Calculated properties

diarsenic triselenide (As₂Se₃) (space group #164) (+2.4% biaxial strain in the (0001) plane) was studied in r²SCAN+D3(BJ) (remark: without LO-TO splitting), where its highest-frequency Γ mode without LO–TO splitting equals 246 cm-1.